Computed values

[ωB97X-D3(BJ)] the gas-phase ligand exchange TiH3Cl + AlH3 → TiH4 + AlH2Cl: internuclear separation of the reacting Ti–Cl bond in the first reactant = 2.17 angstrom, Ti–Cl Mayer bond order in the first reactant (reacting bond) = 1.12, Hirshfeld charge of Ti in the first reactant = 0.52 e, internuclear distance of the reacting Al–H bond in the second reactant = 1.59 angstrom, second-reactant Mayer bond order for the Al–H bond that undergoes reaction = 0.95, q_Hirshfeld(Al) in reactant 2 = 0.49 e